{"formula": "Cr-Pt compound Cr3Pt", "sg": "No. 221", "xc": "WC", "DOS near EF (about ±0.2 eV) [states/eV per atom]": 1.188, "average band velocity magnitude at EF [10⁵ m/s]": 3.923}
{"formula": "Ag3Cu4", "sg": "I4/mmm", "case": "-1% biaxial strain in the (001) plane", "xc": "GGA-PBEsol", "DOS near EF (about ±0.2 eV) [states/eV per atom]": 0.292, "strain energy per atom [meV atom⁻¹]": 0.410, "average in-plane stress (σxx + σyy)/2 (tensile > 0) [GPa]": -0.360}
{"formula": "Fe-Zn compound Fe3Zn", "sg": "No. 225", "xc": "GGA-PBEsol", "DOS near EF (about ±0.2 eV) [states/eV per atom]": 1.037, "average band velocity magnitude at EF [10⁵ m/s]": 2.039, "spin polarisation of the electronic states near the Fermi level [%]": -57.11, "max. atomic spin moment ms [μ_B]": 2.306}
{"formula": "RbHg4Bi3", "sg": "P4/mmm", "xc": "WC", "remark": "doubtful", "DOS near EF (about ±0.2 eV) [states/eV per atom]": 0.455}
{"formula": "cubic SrVO3", "sg": "Pm-3m", "xc": "AM05+U", "DOS near EF (about ±0.2 eV) [states/eV per atom]": 0.291, "spin polarisation of the electronic states near the Fermi level [%]": 100, "max. atomic spin moment ms [μ_B]": 1.130}
{"formula": "titanium molybdenum silicide (Ti5MoSi2)", "sg": "No. 115", "xc": "GGA-PBEsol", "DOS near EF (about ±0.2 eV) [states/eV per atom]": 1.374}
{"formula": "PtCoO2 delafossite", "xc": "TM", "DOS near EF (about ±0.2 eV) [states/eV per atom]": 0.148}
{"formula": "CrSn3", "sg": "I4/mmm", "xc": "HISS", "DOS near EF (about ±0.2 eV) [states/eV per atom]": 0.379, "spin polarisation of the electronic states near the Fermi level [%]": -4.75, "max. atomic spin moment ms [μ_B]": 4.540}
{"formula": "Hf4NiGaN2", "sg": "P-6m2", "xc": "mBEEF", "DOS near EF (about ±0.2 eV) [states/eV per atom]": 0.583}
{"formula": "Ni-Cu-Sn compound Ni2CuSn4", "sg": "No. 166", "case": "with the lattice vectors of Ni2AuSn4", "xc": "WC", "DOS near EF (about ±0.2 eV) [states/eV per atom]": 0.415}
{"formula": "Y-Sc-Pd compound YSc2Pd3", "sg": "No. 123", "case": "-0.8% biaxial strain parallel to (001)", "xc": "GGA-PBEsol", "DOS near EF (about ±0.2 eV) [states/eV per atom]": 0.673, "average in-plane stress (σxx + σyy)/2 (tensile > 0) [GPa]": -1.573}
{"formula": "Ba4Co2AuZn", "sg": "P-6m2", "case": "on the lattice of Ba4Rh2AuZn", "xc": "HSE06", "DOS near EF (about ±0.2 eV) [states/eV per atom]": 0.786, "spin polarisation of the electronic states near the Fermi level [%]": -24.90, "max. atomic spin moment ms [μ_B]": 2.297}
{"formula": "Hf-Ir-Al compound HfIr5Al4", "sg": "No. 123", "xc": "r²SCAN", "DOS near EF (about ±0.2 eV) [states/eV per atom]": 0.185}
{"formula": "calcium mercury arsenide (Ca3Hg2As4)", "sg": "No. 12", "case": "with the lattice vectors of Ca3Zn2As4", "xc": "r²SCAN+SOC", "DOS near EF (about ±0.2 eV) [states/eV per atom]": 0.117}
{"formula": "KDyO2", "sg": "R-3m", "xc": "GGA-PBEsol", "remark": "doubtful: the average over energy may be far from the value at the Fermi level itself, and can even change the other way", "DOS near EF (about ±0.2 eV) [states/eV per atom]": 1.244}
{"formula": "Ti-Nb-Fe compound Ti3NbFe2", "sg": "No. 123", "xc": "HISS", "DOS near EF (about ±0.2 eV) [states/eV per atom]": 0.336}
{"formula": "Nb-Ta-Mo compound Nb2Ta4Mo3", "sg": "No. 164", "xc": "HSE06", "DOS near EF (about ±0.2 eV) [states/eV per atom]": 0.699}
{"formula": "Ni3Au2CuSn2", "sg": "Pm", "xc": "optPBE-vdW", "DOS near EF (about ±0.2 eV) [states/eV per atom]": 0.549}
{"formula": "Fe-Ni compound Fe3Ni2", "sg": "No. 164", "measured": "Fe0.6Ni0.4 (alloy, Fm-3m): ordered moment = 2.44 μB (polycrystal, for Fe, 298 K, disordered, neutron scattering)", "xc": "LDA", "DOS near EF (about ±0.2 eV) [states/eV per atom]": 2.422, "spin polarisation of the electronic states near the Fermi level [%]": -10.61, "max. atomic spin moment ms [μ_B]": 2.658}
{"formula": "Au-Pd compound Au3Pd4", "sg": "No. 139", "xc": "HSE06", "DOS near EF (about ±0.2 eV) [states/eV per atom]": 0.647}
{"formula": "gold cadmium antimonide (Au6CdSb)", "sg": "No. 25", "xc": "MS-PBEl", "DOS near EF (about ±0.2 eV) [states/eV per atom]": 0.256}
{"formula": "ZrCoNi", "sg": "Cmcm", "xc": "GGA-PBEsol", "DOS near EF (about ±0.2 eV) [states/eV per atom]": 0.877, "shear modulus (VRH average) [GPa]": 57.13, "VRH-averaged elastic modulus E [GPa]": 155.6, "ν_VRH": 0.361, "longitudinal wave velocity of the polycrystalline aggregate [km s⁻¹]": 5.590, "vt (polycrystal) [km s⁻¹]": 2.604}
{"formula": "Sc2NO", "sg": "No. 166", "xc": "GGA-PBEsol", "DOS near EF (about ±0.2 eV) [states/eV per atom]": 0.268, "average band velocity magnitude at EF [10⁵ m/s]": 6.759}
{"formula": "Nb5MnPt4", "sg": "P4/mmm", "xc": "HISS", "remark": "doubtful", "DOS near EF (about ±0.2 eV) [states/eV per atom]": 0.431}
{"formula": "Ag-Cu-In compound Ag2Cu3In5", "sg": "No. 156", "xc": "r²SCAN", "remark": "doubtful", "DOS near EF (about ±0.2 eV) [states/eV per atom]": 0.322}
{"formula": "Hf-Pd-Co compound HfPd2Co", "sg": "No. 123", "xc": "LDA", "DOS near EF (about ±0.2 eV) [states/eV per atom]": 0.794, "average band velocity magnitude at EF [10⁵ m/s]": 2.350, "spin polarisation of the electronic states near the Fermi level [%]": -68.13, "max. atomic spin moment ms [μ_B]": 0.705, "MAE per atom (> 0 for easy axis) [meV atom⁻¹]": -0.024, "Ku [MJ/m³]": -0.278}
{"formula": "zinc selenide (ZnSe)", "sg": "No. 194", "xc": "r²SCAN-L", "DOS near EF (about ±0.2 eV) [states/eV per atom]": 0.115, "energy relative to the rock-salt phase [meV atom⁻¹]": 14.92}
{"formula": "Sr2Cu3O5", "sg": "Cmmm", "xc": "r²SCAN", "DOS near EF (about ±0.2 eV) [states/eV per atom]": 0.311}
{"formula": "ordered Ba0.5Sr0.5NiSn", "sg": "No. 8", "case": "+1.5% biaxial strain parallel to (001)", "xc": "r²SCAN", "DOS near EF (about ±0.2 eV) [states/eV per atom]": 0.593, "strain energy per atom [meV atom⁻¹]": 2.612, "average in-plane stress (σxx + σyy)/2 (tensile > 0) [GPa]": 1.061}
{"formula": "Zr-Cu-Al compound ZrCu6Al", "sg": "No. 123", "case": "with the lattice vectors of ZrPt6Al", "xc": "GGA-PBEsol", "DOS near EF (about ±0.2 eV) [states/eV per atom]": 0.598, "shear modulus (VRH average) [GPa]": 18.70, "VRH-averaged elastic modulus E [GPa]": 51.26, "C11 [GPa]": 81.02, "C12 [GPa]": 73.04, "C13 [GPa]": 52.38}
{"formula": "anti-ThCr2Si2-type Gd2BiO2", "case": "+1.5% shear, axes [100] and [001]", "xc": "r²SCAN", "DOS near EF (about ±0.2 eV) [states/eV per atom]": 0.124, "spin polarisation of the electronic states near the Fermi level [%]": -3.31, "max. atomic spin moment ms [μ_B]": 6.754}
{"formula": "Ti-W compound Ti2W5", "sg": "No. 12", "xc": "HSE06", "DOS near EF (about ±0.2 eV) [states/eV per atom]": 0.628}